Computed values

SevenNet-0 (machine-learned potential) gives AlInB2N4 (space group P3m1, no. 156) (remark: without LO-TO splitting) a maximum zone-center phonon frequency (no LO-TO splitting) of 1203 cm-1.
PBEsol predicts that NaAgO (space group P4/mmm, no. 123) (at 2.5 GPa) has a minimum optical phonon frequency ω_min at the Γ point (imaginary modes negative) of 67.16 cm-1.
r2SCAN gives Ti2PbBaO6 (space group Pmm2, no. 25) (-1% uniaxial strain along [001]) (remark: doubtful) a hole effective mass (harmonic mean over directions) of 0.904 mₑ.
MS2 gives BeNaAgF4 (space group P63, no. 173) (remark: doubtful) a hole effective mass (harmonic mean over directions) of 7.617 mₑ.
LDA gives ordered Mg0.75Zn0.25O (space group P4/mmm, no. 123) an average volume per atom of 9.1 Å^3/atom.
MACE-MPA-0 (machine-learned potential) gives TiGeSi (space group Fdd2, no. 43) (+1.5% uniaxial strain along [010], other dimensions held) a strain energy of 3.413 meV per atom and an axial stress under uniaxial loading (tensile positive) of 4.759 GPa.
LDA gives Cd6B2C3O3 (space group Pmm2) an E_f of 0.11 eV/atom.
AM05 predicts that BaCsI3 (space group Pnma, no. 62) (-2.25% uniaxial strain along [001]) has a calculated bandgap energy of 3.81 eV.
vdW-DF predicts that AlB2-type calcium disilicide has an electronic density of states near the Fermi level (within about 0.2 eV) of 0.542 states/eV per atom, a mean Fermi speed of 6.671 10⁵ m/s and an energy per atom referenced to the R-3m structure of 126.4 meV per atom.
GFN1-xTB (tight binding) predicts that PbSi7C8 (space group P3m1, no. 156) has an electron band mass of 0.57 mₑ.
r2SCAN gives B2 ScCd (space group Pm-3m) an average volume per atom of 21.9 Å^3/atom.
r2SCAN predicts that Ti2ZrHfO8 (space group C222, no. 21) has an average volume per atom of 12.8 Å^3/atom.